Crystal  Functional  Remark  Calculated E_Tauc [eV]  n (λ = 633 nm)
amorphous Si69Mg31 oxynitride with 39% N  r2SCAN with HSE06's shift  a learned potential made the glass  5.325  1.741